Formula, System, Method, Remark, Result
RP-phase Ca4Hf3O10, "stress-free, space group P21/c, the ideal Ruddlesden-Popper cell's axes a ≤ b, single domain at 0 K and fixed strain", r²SCAN+rVV10 with PBEsol's Born charges and ε∞, not checked against measurements; the Ruddlesden-Popper cell can't hold tilts that may lower it, dielectric constant along b between fields of ±1 MV/cm 21.7; b-axis polarisation at 1 MV/cm relative to zero field 1.83 μC/cm²; stored energy density at 1 MV/cm along the b axis 0.91 J/cm³
the reaction C2H2* → CHC* + H* on Al-terminated Al3Ti(110), -, optB88-vdW//rev-vdW-DF2, the same calculation in rev-vdW-DF2 missed its lab check, activation energy from the adsorbed reactant 1.05 eV; transition-state energy referenced to the vapour-phase reactant -1.17 eV
clean GaAs(001) with the β2(2×4) reconstruction, "reaction GaCl3(g) → GaCl2* + Cl* (dissociative adsorption) at the two atoms of one dimer (bare As and bare As), top-layer dimer, 2.55 nm² cell", HSE06-D3(BJ)//r²SCAN+rVV10, not checked against measurements, E_ads of the unreacted molecule (negative = bound) -1.85 eV; ΔE_rxn from the separated reactants to the product -1.07 eV
dissociation of [Ru(C6H4O2)(H2O)4]⁺ into [Ru(C6H4O2)(OH)(H2O)3] and H⁺ in aqueous solution, "ligand, in any protonation state: catecholate", ωB97M-V/C-PCM//B3LYP-D4 with no outer waters and a literature proton hydration energy, the same calculation in ωB97M-V/SMD missed its lab check, acid ionization constant (pK_a) at 25 °C -0.4
O-bound bis(tert-butylimido)(dimethylamido)molybdenum fragment from the reaction of Mo(NtBu)2(NMe2)2 with surface O-H (byproduct HNMe2) on amorphous Al2O3 having 7.2 OH per nm², "H2 adsorbed, supercell area of 2.22 nm²", rev-vdW-DF2//r²SCAN+rVV10, not checked against measurements; one patch of a glass that a learned potential made; the precursor's own reaction is doubtful; the slab has a lower form, "energy of molecular adsorption, with negative values meaning bound -0.08 eV"
FeF(OH)(H2O)4⁺ (aq), "octahedral structure, 2S + 1 = 6", B3LYP-D4/C-PCM with 12 explicit outer waters, -, av. Fe–F bond distance 1.902 Å; average Fe–OH bond length 1.908 Å; Fe–water bond distance (avg.) 2.116 Å; number of H-bonds donated by the solute to the outer waters 9; number of solute–outer water hydrogen bonds with the solute as acceptor 3
amorphous In-Ga-Zn oxide (In:Ga:Zn = 1:2:1), "Ga atom (bonded to 4 O; to 5 O without the defect; 2.07 Å from the defect) at an O vacancy holding two H (charge +2; as one H on metal and a hydroxyl; the missing O was bonded to 2 In, 1 Ga and 1 Zn; nearest metals Zn at 2.0 Å, Ga at 2.1 Å, In at 2.5 Å, In at 2.9 Å and Ga at 3.2 Å)", DFT-r2SCAN, "not checked against measurements; a learned potential made the glass; without the cell's charged background, about 0.2 eV higher per unit of positive charge; with the core hole its sign may differ", initial-state Ga 1s core-level binding energy shift relative to the Ga average in the defect-free film 0.35 eV; initial-state chemical shift of the Ga 1s XPS binding energy from the same atom's defect-free value 0.10 eV
amorphous AlOF, "reaction Al(acac)2* + F* + Sn(acac)2(g) → Al(acac)3* + SnF(acac)(g) at a top Al atom (originally bonded to 4 F and 2 O), in a rebuilt form of the surface, 1.39 nm² cell", ωB97M-V//r²SCAN+rVV10, not checked against measurements; a state may be metastable; crowded by its periodic images; one site of one small amorphous model, energy change on ligand uptake 1.42 eV
(2×1)-reconstructed Ge(100) surface with each dimer atom capped by a single H, "band of the umbrella of CH3 bonded to N (6 modes per cell) at the reacting site after the step Ge-H* + Hf(NMe2)4 → Ge-Hf(NMe2)3* + HNMe2, simulation cell of 1.3 nm²", r²SCAN+rVV10, "not checked against measurements; this method's intensities are noisy on Si and Ge, and weak ones by twofold or more; the product may have lower forms", IR band intensity per simulation cell (electric field along the surface normal) 7.8 km/mol
"clean Si(001)-(2×1) surface, εxx = εyy = −1.5%", "reaction BH3(g) → BH2* + H* (dissociative adsorption) at the two atoms of one dimer (bare Si and bare Si), surface supercell of 2.29 nm²", rev-vdW-DF2//r²SCAN+rVV10, not checked against measurements, E_ads of the unreacted molecule (negative = bound) -1.92 eV; ΔE_rxn from the separated reactants to the product -1.89 eV
low-density a-InGaZnO4 (ρ = 5.53 g/cm³), "O atom (bonded to 1 In and 2 Ga; 3.00 Å from the defect) at interstitial H (charge -1; as H on metal; nearest metals Zn at 1.6 Å, Zn at 1.7 Å, Zn at 2.9 Å, Zn at 3.1 Å and In at 3.3 Å)", DFT-r2SCAN, "not checked against measurements; a learned potential made the glass; usually not the lowest form at this charge; without the cell's charged background, about 0.2 eV higher per unit of positive charge; with the core hole its sign may differ", initial-state O 1s core-level binding energy shift relative to the O average in the defect-free film 0.41 eV; initial-state chemical shift of the O 1s XPS binding energy from the same atom's defect-free value -0.06 eV
non-crystalline In–Ga–Zn oxide with [In]:[Ga]:[Zn] = 5:1:3, "Zn atom (neighbours O at 1.92, 1.93 and 1.94 Å; nearest metal Zn at 2.89 Å; 2.0 Å from the defect) at an O vacancy (charge +1; the missing O was bonded to 2 In and 2 Zn; nearest metals Zn at 2.0 Å, Zn at 2.0 Å, In at 2.5 Å, In at 2.7 Å and Zn at 2.8 Å)", LAK on r²SCAN geometries, not checked against measurements; a learned potential made the glass; it may ionize in a larger cell; the isotropic part lacks core polarization; this form is never the stable one in HSE06, zinc-67 isotropic hyperfine constant 72.0 MHz; zinc-67 principal hyperfine parameter A of smallest magnitude 63.0 MHz; principal ⁶⁷Zn HFCC (middle in magnitude) 67.0 MHz; principal ⁶⁷Zn hyperfine coupling constant of largest magnitude 85.0 MHz
"Si adatom on OsSi(110) (CsCl-type, Os/Si-terminated)", ideal bulk termination, RPBE, not checked against measurements; this ideal face wouldn't be stable in equilibrium, "effective formation energy, measured from the perfectly stoichiometric bulk crystal at 300 °C 0.13 eV"
gas-phase reaction TeCl(OtBu) → TeCl + OtBu, -, PBE0-D3(BJ), -, interatomic distance from tellurium to the oxygen atom of the leaving ligand in the reactant 1.932 Å; overall Wiberg-Mayer bond order between the leaving ligand and the rest of the complex 0.86; inverse compliance constant of the breaking bond 337 N/m; Bader charge of the leaving ligand in the reactant -0.52 e; electronic dissociation energy to unrelaxed fragments 256 kJ mol⁻¹
a stack of HfO2 on GaN(0001), "interface 2, the N face, (000-1), of GaN against HfO2", TASK, one small model of the interface; the same calculation in HSE06 missed its lab check, "VBO (VBM of GaN minus VBM of amorphous HfO2) 0.56 eV; conduction band offset, EC(a-HfO2) − EC(GaN) 1.65 eV"
sphalerite (ZnS), "vacancy-mediated O diffusion on the S sublattice, path: the lowest for long-range travel, charge 0", DFT-r2SCAN, a rival form or path lies close; not checked against measurements, "migration volume ΔVm = ∂Em/∂P 40.3 Å3; strain derivative of the migration barrier for biaxial strain in the (001) plane (tensile positive), minimum over orientations -221 meV/%; biaxial strain sensitivity of the activation energy for migration, (001) plane, tension positive, signed maximum over orientations -105 meV/%; (∂Em/∂ε)_min over orientations, uniaxial stress along [110], tension positive -147 meV/%; maximum strain derivative of the migration barrier over orientations, uniaxial stress along [110] (tensile strain positive) -41 meV/%"